With B2GP-PLYP-D3(BJ)//ωB97X-D3(BJ), we obtain for the gas-phase ion-pair dissociation e⁻ + CrO2F2 → CrO2F⁺ + F⁻ + e⁻ (remark: not checked against measurements) a minimum energy thermochemically required for the reaction at 0 K of 11.63 eV.

With ωB97M-V//ωB97X-D3(BJ), we obtain for the gas-phase dissociative ionization e⁻ + SnF4(CO) → SnF3(CO)⁺ + F + 2 e⁻ (remark: not checked against measurements) a minimum energy thermochemically required for the reaction at 0 K of 13.50 eV.

Calculations on a slab model of the orthorhombic Pca21 HfO2 (001) surface (free-standing, 6 cation layers) (polar axis c, in-plane lattice relaxed, with areas as cut, with 1 × (OH⁻ added on the positive face and H⁺ added on the negative face) per 26 Å² cell) with one-shot HSE06 on r2SCAN+rVV10 orbitals and geometries (remark: not checked against measurements; sensitive to the arrangement of H; the k-mesh can miss a band edge) yield an ionisation energy EI on the P+ side of 7.27 eV, an ionization energy of the negative polar surface of 7.14 eV, an electron affinity (EA) on the face with positive polarisation charge of 2.09 eV, an electron affinity of the negative polar surface of 1.96 eV and a calculated energy gap (counting any surface states) of 5.18 eV.

With r2SCAN+rVV10, we obtain for the reaction O-[C5H13O2Si]* + MoF6 → O-MoF5* + [C5H13O2Si]F at a full inhibitor layer of trimethoxy(propyl)silane (bound by Si(nPr)(OMe)3 + H* → SiC5H13O2* + CH4O; 2.8 per nm²), less one molecule per cell, on amorphous SiO2 film surface with an areal OH density of 4.1/nm² (1.45 nm² supercell) (remark: not checked against measurements; from a constrained structure, not a true saddle; one patch of a glass that a learned potential made; the slab has a lower form) a ΔE‡ relative to the separated reactants of 1.11 eV and an Ea from the adsorbed state of 1.68 eV.

With DFT (r2SCAN), we obtain for S segregated at the Σ3 (112)[1-10] symmetric tilt grain boundary in fcc Cu (replacing Cu at the most compressed boundary site, coverage of one solute atom per 0.63 nm²) (remark: this method missed its lab check) a segregation energy relative to a substitutional site in bulk Cu (negative = favorable segregation) of -0.29 eV.

With rev-vdW-DF2, we obtain for MoO2F* → MoO2* + F* on Mo(110) (remark: this method puts whole depositions too far uphill) a reaction energy for separately adsorbed reactants and products of 0.08 eV.

Calculations on a free-standing (111) film of 5 cation layers cut from monoclinic (P21/c) Hf0.5Zr0.5O2 (Hf and Zr in alternate planes, at -1.5% biaxial strain, bare) with r2SCAN+rVV10 (remark: not checked against measurements; the k-mesh can miss a band edge) yield an IE (higher-E_vac face) of 7.26 eV, an ionization energy (IE) on the side with the lower vacuum energy of 7.23 eV, an electron affinity (E_vac − EC), higher-E_vac face of 2.94 eV, an EEA on the low-vacuum-level side of the slab of 2.91 eV and a calculated energy gap (counting any surface states) of 4.32 eV.

Calculations on the reaction Cl* + H* → HCl(g) (recombinative desorption) at neighbouring atoms of two dimers in one row (Si-Cl and Si-H) on otherwise H-covered Si(001)-2×1, with one P atom in the nearest like top site that isn't bonded to the site (no H on P, 2.36 nm² cell) with HSE06-D3(BJ)//r2SCAN+rVV10 (remark: not checked against measurements) yield an energy of reaction to the separated products of 3.13 eV, a surface reaction energy excluding product desorption of 2.88 eV and an energy of desorption of the gaseous product of 0.25 eV.